Relaxed structures from a DFT study of Cl substituting for Si at the coincidence interface of tetragonal MoSi2(110) with TiN(001)

They can include metastable forms and reference structures, such as a clean host or a free molecule. Learned potentials proposed many of the starting structures, and made any amorphous part.

A periodic cell (ClMo36N48Si71Ti48), relaxed in r2SCAN with the first 42 atoms held:
204
Lattice="9.0347 0 0 -2.2909 11.755 0 0 0 22.8702" pbc="T T T"
N 0.234 2.967 19.016
N 0.354 5.9 19.038
N 3.402 5.889 19.049
N 6.381 5.885 19.012
N 0.542 8.801 19.038
N 3.549 8.817 19.012
N 6.528 8.812 19.049
N 0.661 11.735 19.016
Ti 1.741 4.432 19.087
Ti 7.868 4.49 19.138
Ti 1.939 7.335 19.089
Ti -1.043 7.367 19.089
Ti 2.062 10.212 19.138
Ti -0.845 10.27 19.087
N 3.169 2.986 19.243
N 6.285 2.974 19.232
Ti 4.832 4.366 19.161
Ti 5.098 10.336 19.161
N -2.274 11.716 19.243
N 3.646 11.728 19.232
Ti 4.453 1.367 19.298
Ti 7.768 1.58 19.298
Ti 4.965 7.351 19.362
Ti 1.593 1.473 19.489
Mo 2.753 3.388 21.63
Mo -1.858 11.313 21.63
Si 2.808 0.728 21.701
Si 0.378 2.219 21.701
Mo 7.155 3.436 21.716
Si 0.463 4.779 21.66
Si 2.681 6.054 21.713
Si 7.207 6.079 21.724
Si 2.723 8.623 21.724
Si 7.25 8.648 21.713
Si 0.433 9.923 21.66
Mo 2.775 11.266 21.716
Si 7.232 0.849 21.844
Si 4.989 2.098 21.844
Si 4.942 4.861 21.774
Si 4.988 9.841 21.774
Mo 0.448 7.351 21.876
Mo 4.965 7.351 21.97
Si 6.108 0.149 1.121
Si 1.584 0.167 1.061
Mo 3.842 1.464 1.089
Mo 8.385 1.493 1.089
Si 1.608 2.789 1.062
Si 6.119 2.809 1.119
Si -0.687 4.102 1.071
Si 3.819 4.078 1.07
Mo 1.581 5.368 1.121
Si -0.672 6.705 1.119
Si 1.574 8.008 1.117
Mo -0.678 9.345 1.123
Si 1.59 10.61 1.074
Si 6.117 10.633 1.071
Mo 6.106 5.369 1.152
Si 3.822 6.707 1.165
Si 6.115 8.007 1.163
Mo 3.832 9.345 1.153
Si 2.735 0.83 3.361
Si 7.263 0.84 3.37
Si 0.461 2.134 3.366
Si 4.97 2.125 3.365
Mo 2.722 3.43 3.356
Mo 7.248 3.432 3.36
Si 0.47 4.751 3.365
Si 4.983 4.754 3.369
Si 2.699 6.044 3.38
Si 7.222 6.05 3.38
Mo 0.454 7.361 3.383
Mo 4.971 7.364 3.393
Si 2.721 8.672 3.383
Si 7.245 8.679 3.385
Si 0.437 9.969 3.367
Si 4.96 9.968 3.371
Mo -1.814 11.287 3.358
Mo 2.694 11.29 3.367
Si 1.598 0.179 5.623
Si 6.121 0.173 5.622
Mo 3.859 1.49 5.624
Mo 8.39 1.47 5.616
Si 1.608 2.795 5.616
Si 6.13 2.802 5.593
Si -0.673 4.094 5.632
Si 3.839 4.094 5.622
Mo 1.597 5.403 5.63
Mo 6.104 5.409 5.617
Si -0.658 6.722 5.637
Si 3.859 6.718 5.646
Si 1.571 8.013 5.644
Mo -0.678 9.334 5.642
Mo 3.837 9.334 5.632
Si 1.585 10.633 5.622
Si 6.114 10.644 5.626
Si 6.093 8.013 5.653
Si 4.98 2.131 7.825
Mo 7.298 3.461 7.778
Si 2.758 0.841 7.929
Si 7.264 0.894 7.899
Si 0.456 2.158 7.91
Mo 2.725 3.423 7.897
Si 4.994 4.736 7.861
Si 0.485 4.771 7.871
Si 2.706 6.056 7.931
Si 7.237 6.062 7.888
Mo 0.455 7.391 7.901
Mo 4.978 7.367 7.887
Si 2.716 8.668 7.904
Si 0.434 9.985 7.917
Si 4.976 9.963 7.86
Mo -1.796 11.31 7.903
Mo 2.695 11.307 7.866
Si 7.252 8.687 7.957
Si 6.182 0.053 10.008
Si -0.673 4.196 10.017
Mo 6.089 5.38 9.973
Mo 3.853 9.323 10.013
Si 1.548 0.281 10.147
Si 3.744 4.224 10.074
Mo 1.54 5.391 10.123
Si 1.657 10.587 10.106
Si 6.092 10.629 10.064
Mo 3.928 1.471 10.24
Mo 8.354 1.476 10.177
Si 1.647 2.76 10.156
Si -0.671 6.74 10.22
Si 3.819 6.782 10.202
Si 6.118 7.937 10.191
Si 1.557 8.007 10.218
Mo -0.668 9.422 10.216
Cl 5.972 2.93 10.532
Ti 0.233 3.009 12.404
Ti 0.616 11.68 12.399
Ti 0.044 0.014 12.644
N 4.505 1.419 12.614
N 7.679 1.512 12.603
Ti 3.577 11.652 12.57
Ti 3.118 2.921 12.695
Ti 3.397 5.826 12.712
Ti 6.412 5.941 12.685
Ti 3.494 8.714 12.697
Ti 6.512 8.841 12.69
N -0.902 10.186 12.676
N 1.579 1.464 12.832
N 1.768 4.464 12.767
Ti 0.349 5.88 12.833
N -1.096 7.319 12.841
N 1.966 7.338 12.84
Ti 0.538 8.784 12.825
N 2.073 10.251 12.823
N 5.135 10.318 12.824
Ti 6.285 3.005 12.885
N 4.803 4.374 12.868
N 7.821 4.41 12.863
N 4.96 7.333 12.888
N 6.008 0.015 14.843
Ti 4.554 1.42 14.843
Ti 1.577 1.465 14.813
Ti 7.631 1.459 14.843
N 3.188 2.925 14.85
N 3.542 8.825 14.842
N 6.546 8.83 14.842
Ti 5.103 10.297 14.846
N 0.692 11.749 14.834
N 6.732 11.751 14.826
N 0.183 2.926 14.865
N 6.199 2.914 14.909
Ti 1.767 4.379 14.899
Ti 4.805 4.409 14.897
Ti 7.808 4.396 14.895
N 0.362 5.88 14.867
N 3.369 5.861 14.86
N 6.375 5.863 14.861
Ti -1.099 7.331 14.904
Ti 1.971 7.349 14.905
Ti 4.963 7.349 14.861
N 0.522 8.81 14.857
Ti -0.886 10.304 14.882
Ti 2.139 10.309 14.861
Ti 3.003 0.035 17.016
Ti 9.026 0.017 17.001
N 1.588 1.465 17.015
Ti 0.171 2.892 17.028
Ti 3.176 2.912 17.011
Ti 6.209 2.91 17.004
N 1.784 4.401 17.017
N 7.805 4.398 17.04
Ti 0.362 5.868 16.962
Ti 3.415 5.893 17.021
Ti 6.365 5.893 17.019
N 1.956 7.341 17.017
N 4.962 7.35 17.023
N -1.065 7.357 17.016
Ti 0.529 8.825 16.958
Ti 3.563 8.813 17.01
Ti 6.509 8.807 17.015
N -0.897 10.29 16.999
N 2.12 10.296 17.021
N 5.132 10.307 17.041
Ti 6.003 0.016 17.058
N 4.596 1.469 17.058
N 7.615 1.46 17.067
N 4.787 4.386 17.064

A periodic cell (ClMo36N48Si71Ti48), relaxed in r2SCAN with the first 42 atoms held:
204
Lattice="9.0347 0 0 -2.2909 11.755 0 0 0 22.8702" pbc="T T T"
N 0.234 2.967 19.016
N 0.354 5.9 19.038
N 3.402 5.889 19.049
N 6.381 5.885 19.012
N 0.542 8.801 19.038
N 3.549 8.817 19.012
N 6.528 8.812 19.049
N 0.661 11.735 19.016
Ti 1.741 4.432 19.087
Ti 7.868 4.49 19.138
Ti 1.939 7.335 19.089
Ti -1.043 7.367 19.089
Ti 2.062 10.212 19.138
Ti -0.845 10.27 19.087
N 3.169 2.986 19.243
N 6.285 2.974 19.232
Ti 4.832 4.366 19.161
Ti 5.098 10.336 19.161
N -2.274 11.716 19.243
N 3.646 11.728 19.232
Ti 4.453 1.367 19.298
Ti 7.768 1.58 19.298
Ti 4.965 7.351 19.362
Ti 1.593 1.473 19.489
Mo 2.753 3.388 21.63
Mo -1.858 11.313 21.63
Si 2.808 0.728 21.701
Si 0.378 2.219 21.701
Mo 7.155 3.436 21.716
Si 0.463 4.779 21.66
Si 2.681 6.054 21.713
Si 7.207 6.079 21.724
Si 2.723 8.623 21.724
Si 7.25 8.648 21.713
Si 0.433 9.923 21.66
Mo 2.775 11.266 21.716
Si 7.232 0.849 21.844
Si 4.989 2.098 21.844
Si 4.942 4.861 21.774
Si 4.988 9.841 21.774
Mo 0.448 7.351 21.876
Mo 4.965 7.351 21.97
Si 6.111 0.141 1.119
Si 1.587 0.16 1.061
Mo 3.845 1.456 1.09
Mo 8.388 1.486 1.09
Si 1.611 2.782 1.061
Si 6.122 2.801 1.119
Si -0.685 4.095 1.071
Si 3.821 4.071 1.07
Mo 1.584 5.36 1.122
Si -0.669 6.698 1.119
Si 1.578 8 1.116
Mo -0.675 9.338 1.123
Si 1.593 10.602 1.073
Si 6.121 10.626 1.071
Mo 6.108 5.361 1.153
Si 3.825 6.699 1.165
Si 6.119 7.999 1.163
Mo 3.836 9.337 1.154
Si 2.742 0.817 3.366
Si 7.269 0.827 3.366
Si 0.469 2.121 3.365
Si 4.975 2.11 3.365
Mo 2.729 3.417 3.358
Mo 7.251 3.418 3.366
Si 0.476 4.738 3.365
Si 4.988 4.739 3.365
Si 2.703 6.029 3.382
Si 7.228 6.037 3.379
Mo 0.462 7.346 3.381
Mo 4.979 7.344 3.396
Si 2.725 8.656 3.382
Si 7.253 8.665 3.387
Si 0.442 9.954 3.37
Si 4.967 9.954 3.367
Mo -1.81 11.278 3.357
Mo 2.7 11.276 3.366
Si 1.606 0.156 5.62
Si 6.122 0.151 5.611
Mo 3.861 1.471 5.624
Mo 8.394 1.466 5.621
Si 1.618 2.777 5.623
Si 6.13 2.778 5.606
Si -0.66 4.075 5.616
Si 3.844 4.067 5.624
Mo 1.605 5.368 5.635
Mo 6.123 5.377 5.633
Si -0.645 6.708 5.629
Si 3.865 6.7 5.64
Mo -0.675 9.32 5.637
Mo 3.851 9.315 5.62
Si 1.593 10.611 5.618
Si 6.126 10.619 5.619
Si 1.577 7.993 5.66
Si 6.109 7.998 5.655
Mo 0.51 7.372 7.84
Si 4.991 9.93 7.845
Si 2.765 0.809 7.907
Si 7.28 0.816 7.86
Si 0.477 2.11 7.904
Si 4.978 2.103 7.876
Mo 2.737 3.396 7.914
Mo 7.272 3.379 7.857
Si 4.996 4.749 7.877
Si 0.493 4.763 7.894
Si 2.724 6.034 7.932
Si 7.237 6.041 7.86
Mo 4.987 7.345 7.875
Si 2.729 8.655 7.883
Si 0.444 9.945 7.921
Mo -1.79 11.284 7.899
Mo 2.702 11.296 7.858
Si 7.29 8.629 8.017
Si 6.158 0.088 9.999
Si 6.108 2.819 10.018
Si -0.639 3.905 10.012
Mo 6.151 5.342 10.002
Mo 3.845 9.325 9.985
Si 1.582 0.204 10.134
Si 3.893 4.101 10.11
Mo 1.591 5.303 10.11
Si 1.648 10.585 10.108
Si 6.08 10.598 10.061
Mo 3.949 1.441 10.227
Mo 8.331 1.41 10.186
Si 1.693 2.696 10.19
Si 3.856 6.729 10.178
Si 1.631 8.039 10.166
Si 6.032 7.983 10.196
Mo -0.677 9.458 10.269
Cl -0.614 6.309 10.61
Ti 0.263 2.999 12.448
Ti 0.635 11.694 12.528
Ti 0.05 0.001 12.625
N 4.531 1.432 12.597
N 7.686 1.512 12.595
Ti 3.122 2.935 12.633
Ti 3.582 11.638 12.608
Ti 6.332 3.054 12.667
Ti 6.523 8.813 12.711
N -0.892 10.19 12.666
N 1.583 1.46 12.829
N 4.773 4.386 12.819
N 7.819 4.436 12.832
N 1.759 4.487 12.751
Ti 3.368 5.858 12.783
N 1.953 7.344 12.838
Ti 3.517 8.729 12.755
Ti 0.563 8.798 12.848
N 2.088 10.251 12.806
N 5.151 10.315 12.834
Ti 0.3 5.887 12.876
Ti 6.357 5.949 12.852
N 4.951 7.346 12.883
N -1.111 7.368 12.977
N 2.99 0.005 14.82
N 6.011 0.025 14.828
N 9.026 0.011 14.828
Ti 1.585 1.477 14.806
Ti 4.601 1.475 14.802
Ti 7.607 1.462 14.801
N 0.181 2.933 14.837
N 3.179 2.929 14.829
N 6.197 2.921 14.84
Ti 1.766 4.39 14.909
Ti 4.778 4.37 14.882
Ti 7.779 4.372 14.884
N 0.345 5.876 14.889
N 3.365 5.866 14.864
N 6.363 5.863 14.879
Ti 1.946 7.35 14.921
Ti 4.955 7.364 14.896
N 0.528 8.829 14.874
N 3.54 8.835 14.853
N 6.537 8.843 14.87
Ti -0.905 10.298 14.886
Ti 2.156 10.327 14.867
Ti 5.123 10.323 14.861
Ti -1.082 7.369 14.952
Ti -0.004 0.031 17.012
Ti 3.011 0.048 17.011
Ti 6.007 0.028 17.039
N 1.589 1.47 17.009
N 4.598 1.476 17.046
Ti 0.165 2.897 17.017
Ti 3.183 2.92 17.01
Ti 6.207 2.913 17.025
N 1.783 4.402 17.015
N 7.802 4.397 17.038
Ti 0.359 5.868 16.971
Ti 3.411 5.895 17.012
Ti 6.354 5.884 17.003
N 1.954 7.345 17.025
N -1.067 7.361 17.039
N 4.959 7.352 17.042
Ti 0.533 8.837 16.967
Ti 3.561 8.814 17.002
Ti 6.502 8.812 17.029
N -0.896 10.299 17.003
N 2.119 10.306 17.024
N 5.134 10.314 17.045
N 7.614 1.466 17.052
N 4.785 4.385 17.052

A periodic cell (ClMo36N48Si71Ti48), relaxed in r2SCAN with the first 42 atoms held:
204
Lattice="9.0347 0 0 -2.2909 11.755 0 0 0 22.8702" pbc="T T T"
N 0.234 2.967 19.016
N 0.354 5.9 19.038
N 3.402 5.889 19.049
N 6.381 5.885 19.012
N 0.542 8.801 19.038
N 3.549 8.817 19.012
N 6.528 8.812 19.049
N 0.661 11.735 19.016
Ti 1.741 4.432 19.087
Ti 7.868 4.49 19.138
Ti 1.939 7.335 19.089
Ti -1.043 7.367 19.089
Ti 2.062 10.212 19.138
Ti -0.845 10.27 19.087
N 3.169 2.986 19.243
N 6.285 2.974 19.232
Ti 4.832 4.366 19.161
Ti 5.098 10.336 19.161
N -2.274 11.716 19.243
N 3.646 11.728 19.232
Ti 4.453 1.367 19.298
Ti 7.768 1.58 19.298
Ti 4.965 7.351 19.362
Ti 1.593 1.473 19.489
Mo 2.753 3.388 21.63
Mo -1.858 11.313 21.63
Si 2.808 0.728 21.701
Si 0.378 2.219 21.701
Mo 7.155 3.436 21.716
Si 0.463 4.779 21.66
Si 2.681 6.054 21.713
Si 7.207 6.079 21.724
Si 2.723 8.623 21.724
Si 7.25 8.648 21.713
Si 0.433 9.923 21.66
Mo 2.775 11.266 21.716
Si 7.232 0.849 21.844
Si 4.989 2.098 21.844
Si 4.942 4.861 21.774
Si 4.988 9.841 21.774
Mo 0.448 7.351 21.876
Mo 4.965 7.351 21.97
Si 1.568 0.19 1.057
Si 6.091 0.17 1.117
Mo 3.825 1.485 1.087
Mo 8.367 1.514 1.087
Si 1.592 2.809 1.06
Si 6.1 2.828 1.117
Si -0.706 4.12 1.066
Si 3.803 4.097 1.065
Mo 1.563 5.387 1.115
Mo 6.089 5.387 1.147
Si -0.689 6.726 1.114
Si 1.558 8.03 1.112
Mo -0.695 9.367 1.115
Mo 3.816 9.364 1.146
Si 1.573 10.631 1.069
Si 6.101 10.656 1.068
Si 3.804 6.727 1.157
Si 6.099 8.03 1.157
Mo 2.691 3.471 3.346
Si 2.706 0.87 3.366
Si 7.231 0.88 3.36
Si 0.431 2.174 3.359
Si 4.937 2.163 3.369
Mo 7.212 3.467 3.357
Si 0.437 4.787 3.351
Si 4.948 4.79 3.356
Si 2.667 6.083 3.36
Si 7.189 6.09 3.368
Mo 0.422 7.401 3.367
Mo 4.94 7.401 3.38
Si 2.686 8.712 3.373
Si 7.215 8.721 3.373
Si 0.406 10.01 3.36
Si 4.929 10.009 3.359
Mo -1.847 11.332 3.351
Mo 2.665 11.326 3.356
Si 1.562 0.236 5.63
Si 6.069 0.233 5.607
Mo 3.818 1.536 5.611
Mo 8.348 1.543 5.622
Si 1.571 2.843 5.602
Si 6.077 2.86 5.617
Si 3.795 4.139 5.631
Si -0.724 4.153 5.594
Mo 1.54 5.463 5.6
Mo 6.065 5.462 5.607
Si -0.702 6.779 5.609
Si 3.806 6.779 5.611
Si 1.515 8.071 5.644
Si 6.045 8.082 5.628
Mo -0.73 9.398 5.62
Mo 3.79 9.393 5.608
Si 1.537 10.696 5.612
Si 6.071 10.703 5.607
Mo 2.717 3.521 7.808
Mo 7.189 3.51 7.839
Si 0.515 4.764 7.784
Si 7.095 6.21 7.812
Si 4.911 10.047 7.835
Mo 2.635 11.383 7.848
Si 7.218 0.929 7.865
Si 0.407 2.204 7.904
Si 4.923 2.206 7.902
Si 4.896 4.837 7.868
Si 2.653 6.148 7.886
Mo 0.384 7.471 7.852
Mo 4.905 7.466 7.852
Si 2.638 8.759 7.867
Si 7.203 8.77 7.943
Si 0.376 10.054 7.897
Mo -1.839 11.365 7.895
Si 2.707 0.959 7.967
Si -0.863 5.053 9.637
Si 6.103 0.193 9.98
Si 6.103 2.994 10.019
Mo 1.479 5.541 9.998
Mo 5.915 5.521 10.035
Mo 3.772 9.428 9.977
Si 6.012 10.722 10.043
Si 1.544 0.398 10.129
Si 3.701 4.14 10.118
Si 1.471 8.1 10.12
Si 5.98 8.11 10.107
Si 1.583 10.66 10.078
Mo 8.23 1.468 10.171
Si 3.703 6.902 10.157
Mo -0.755 9.536 10.245
Mo 4.012 1.488 10.303
Cl 0.825 3.239 10.692
Si -0.857 7.092 10.874
Ti 3.431 5.788 12.466
Ti 0.637 11.721 12.475
N 4.563 1.431 12.609
N 7.652 1.454 12.63
Ti 6.231 2.906 12.567
Ti 3.625 11.613 12.638
Ti -2.219 11.732 12.605
N -1.047 7.234 12.71
Ti 3.538 8.663 12.691
Ti 6.518 8.834 12.741
N -0.872 10.168 12.654
N 7.82 4.347 12.847
Ti 6.367 5.79 12.808
N 2.011 7.29 12.842
Ti 0.631 8.823 12.809
N 2.103 10.244 12.803
N 5.172 10.267 12.792
N 1.589 1.436 12.892
Ti 0.156 2.881 12.9
Ti 3.193 2.935 12.855
N 4.792 4.325 12.891
N 1.823 4.382 12.933
Ti 0.505 5.818 12.872
N 4.983 7.304 12.868
Ti 4.627 1.43 14.85
N 0.549 8.789 14.838
N 3.566 8.805 14.844
N 6.566 8.789 14.823
N 0.721 11.731 14.843
N 3.724 11.724 14.832
N 6.736 11.724 14.846
Ti 1.577 1.396 14.888
Ti 7.585 1.405 14.872
N 0.191 2.898 14.915
N 3.205 2.892 14.915
N 6.203 2.883 14.886
Ti 7.764 4.332 14.917
Ti 4.812 4.37 14.924
N 0.379 5.849 14.884
N 3.401 5.843 14.903
N 6.389 5.841 14.861
Ti -1.044 7.308 14.865
Ti 2 7.326 14.911
Ti 4.958 7.295 14.857
Ti -0.875 10.272 14.876
Ti 2.151 10.283 14.857
Ti 5.146 10.282 14.862
Ti 1.855 4.426 14.957
Ti 0.542 8.822 16.95
Ti 0.005 0.005 17.035
Ti 3.006 0.017 17.02
Ti 6.014 0 17.029
Ti 0.161 2.878 17
Ti 3.194 2.903 17.033
N 1.799 4.396 17.05
Ti 0.377 5.872 16.967
Ti 6.377 5.871 16.997
N -1.052 7.348 16.996
N 1.967 7.334 17.02
N 4.974 7.343 17.021
Ti 3.568 8.79 17.01
Ti 6.525 8.796 16.994
N -0.888 10.275 16.993
N 2.13 10.283 17.021
N 5.143 10.29 17.041
N 7.613 1.442 17.071
N 1.601 1.454 17.053
N 4.608 1.455 17.064
Ti 6.219 2.901 17.1
N 4.8 4.375 17.07
N 7.804 4.39 17.05
Ti 3.438 5.9 17.054

A periodic cell (ClMo36N48Si71Ti48), relaxed in r2SCAN with the first 42 atoms held:
204
Lattice="9.0347 0 0 -2.2909 11.755 0 0 0 22.8702" pbc="T T T"
N 0.234 2.967 19.016
N 0.354 5.9 19.038
N 3.402 5.889 19.049
N 6.381 5.885 19.012
N 0.542 8.801 19.038
N 3.549 8.817 19.012
N 6.528 8.812 19.049
N 0.661 11.735 19.016
Ti 1.741 4.432 19.087
Ti 7.868 4.49 19.138
Ti 1.939 7.335 19.089
Ti -1.043 7.367 19.089
Ti 2.062 10.212 19.138
Ti -0.845 10.27 19.087
N 3.169 2.986 19.243
N 6.285 2.974 19.232
Ti 4.832 4.366 19.161
Ti 5.098 10.336 19.161
N -2.274 11.716 19.243
N 3.646 11.728 19.232
Ti 4.453 1.367 19.298
Ti 7.768 1.58 19.298
Ti 4.965 7.351 19.362
Ti 1.593 1.473 19.489
Mo 2.753 3.388 21.63
Mo -1.858 11.313 21.63
Si 2.808 0.728 21.701
Si 0.378 2.219 21.701
Mo 7.155 3.436 21.716
Si 0.463 4.779 21.66
Si 2.681 6.054 21.713
Si 7.207 6.079 21.724
Si 2.723 8.623 21.724
Si 7.25 8.648 21.713
Si 0.433 9.923 21.66
Mo 2.775 11.266 21.716
Si 7.232 0.849 21.844
Si 4.989 2.098 21.844
Si 4.942 4.861 21.774
Si 4.988 9.841 21.774
Mo 0.448 7.351 21.876
Mo 4.965 7.351 21.97
Si 1.569 0.174 1.06
Si 6.092 0.154 1.118
Mo 3.826 1.47 1.089
Mo 8.369 1.5 1.089
Si 1.592 2.795 1.06
Si 6.103 2.814 1.118
Si -0.704 4.108 1.072
Si 3.803 4.085 1.072
Mo 1.564 5.374 1.121
Si -0.688 6.711 1.116
Si 1.558 8.014 1.118
Mo -0.694 9.351 1.12
Si 1.574 10.616 1.071
Si 6.102 10.64 1.069
Mo 6.088 5.374 1.152
Si 3.806 6.712 1.162
Si 6.099 8.013 1.164
Mo 3.816 9.349 1.151
Si 2.707 0.844 3.365
Si 7.231 0.852 3.362
Si 0.433 2.148 3.366
Si 4.939 2.137 3.368
Mo 2.69 3.444 3.353
Mo 7.215 3.445 3.364
Si 0.44 4.763 3.362
Si 4.952 4.765 3.366
Si 2.668 6.055 3.382
Si 7.192 6.062 3.377
Mo 0.422 7.374 3.381
Mo 4.943 7.372 3.393
Si 2.691 8.682 3.379
Si 7.215 8.691 3.382
Si 0.407 9.981 3.364
Si 4.93 9.978 3.366
Mo -1.844 11.3 3.354
Mo 2.667 11.297 3.361
Si 1.554 0.196 5.615
Si 6.067 0.193 5.607
Mo 3.817 1.499 5.611
Mo 8.336 1.496 5.61
Si 1.565 2.812 5.641
Si 6.073 2.813 5.62
Si -0.719 4.111 5.605
Si 3.788 4.104 5.607
Mo 1.541 5.43 5.629
Mo 6.06 5.416 5.631
Si -0.706 6.738 5.64
Si 3.81 6.736 5.648
Si 1.525 8.027 5.638
Mo -0.725 9.35 5.637
Mo 3.795 9.345 5.624
Si 1.541 10.651 5.615
Si 6.069 10.659 5.616
Si 6.049 8.029 5.651
Mo 2.617 3.424 7.821
Si 4.914 4.788 7.842
Mo 2.641 11.337 7.846
Si 2.695 0.864 7.913
Si 7.22 0.88 7.853
Si 0.398 2.164 7.886
Si 4.876 2.173 7.906
Mo 7.199 3.443 7.851
Si 0.405 4.782 7.878
Si 2.657 6.064 7.928
Si 7.162 6.075 7.91
Mo 0.388 7.41 7.895
Mo 4.918 7.409 7.897
Si 2.66 8.706 7.892
Si 0.377 10.005 7.899
Si 4.924 9.993 7.852
Mo -1.853 11.324 7.901
Si 7.195 8.707 7.956
Si 6.108 0.169 9.984
Si 6.085 2.822 9.987
Mo 1.505 5.423 10.044
Mo 6.012 5.398 10.033
Mo 3.787 9.43 9.995
Si 1.539 2.763 10.092
Si -0.78 4.192 10.108
Si 1.584 10.64 10.065
Si 6.034 10.673 10.078
Si 1.528 0.274 10.161
Mo 3.907 1.409 10.236
Mo 8.276 1.531 10.213
Si -0.736 6.724 10.186
Si 3.711 7.005 10.197
Si 6.055 7.99 10.203
Si 1.472 8.066 10.178
Mo -0.726 9.431 10.208
Cl 3.695 4.41 10.62
Ti 0.292 3.003 12.47
Ti 0.624 11.687 12.501
Ti 0.072 0.008 12.606
N 4.547 1.436 12.586
N 7.709 1.52 12.592
Ti 6.357 3.062 12.558
Ti 3.45 5.829 12.595
Ti 3.58 11.632 12.621
Ti 3.531 8.7 12.732
Ti 6.553 8.839 12.715
N -0.876 10.181 12.677
Ti 3.172 2.907 12.838
N 7.875 4.424 12.816
Ti 0.425 5.883 12.817
Ti 6.444 5.944 12.761
N -1.047 7.318 12.848
N 2.006 7.324 12.844
Ti 0.565 8.784 12.831
N 2.098 10.247 12.799
N 5.162 10.308 12.815
N 1.607 1.474 12.858
N 1.844 4.422 12.865
N 4.982 7.33 12.891
N 4.875 4.376 12.964
N 6.03 0.009 14.825
Ti 1.575 1.439 14.835
Ti 4.63 1.449 14.827
Ti 7.625 1.461 14.802
N 3.563 8.824 14.847
N 6.569 8.827 14.845
Ti 5.136 10.309 14.845
N 0.717 11.75 14.832
N -2.29 11.752 14.824
N 0.202 2.924 14.854
N 3.21 2.912 14.886
N 6.232 2.911 14.865
Ti 1.792 4.391 14.91
Ti 4.856 4.408 14.904
Ti 7.817 4.375 14.881
N 0.386 5.869 14.859
N 3.405 5.861 14.873
N 6.411 5.865 14.869
Ti -1.056 7.331 14.909
Ti 1.995 7.332 14.911
Ti 4.985 7.344 14.876
N 0.551 8.81 14.857
Ti -0.884 10.288 14.887
Ti 2.162 10.311 14.857
Ti 0 0.017 17.016
Ti 3.019 0.037 17.015
Ti 6.018 0.02 17.027
N 1.596 1.464 17.019
N 7.625 1.461 17.048
Ti 0.173 2.888 17.024
Ti 3.195 2.91 17.006
N 1.798 4.4 17.031
N 7.814 4.392 17.034
Ti 0.374 5.87 16.969
Ti 3.432 5.892 17.036
Ti 6.379 5.89 17.011
N 1.969 7.34 17.019
N 4.972 7.349 17.032
N -1.051 7.356 17.017
Ti 0.54 8.825 16.954
Ti 3.573 8.807 17.004
Ti 6.523 8.806 17.015
N -0.886 10.289 17
N 2.129 10.295 17.021
N 5.146 10.307 17.041
N 4.612 1.469 17.056
Ti 6.224 2.909 17.073
N 4.805 4.385 17.07
